First-principles data

With r2SCAN meta-GGA, we obtain for Ba2Zn4BiP3 in C222 a formation energy of -0.48 eV per atom.

Calculations on B2NP in P-4m2 with DFT-LDA (remark: doubtful: it includes the strain energy of another functional's geometry) yield a formation energy of -0.56 eV per atom.

With DFT (PBEsol), we obtain for PdPtGe in P63mc a lowest optical phonon at the zone centre (negative if imaginary) of 79.36 cm⁻¹, a resistivity from phonons at 300 K (in the basal plane) of 7.474 μΩ cm, a resistivity from phonons at 300 K (along c) of 9.195 μΩ cm, an electron-phonon coupling constant λ of 0.247 and an electrons' mean free path at 300 K of 14.71 nm.

With HSE12s, we obtain for cubic Cu7Ga in Fm-3m, no. 225 (using the Cu7Si cell parameters) a computed band gap of 0.00 eV.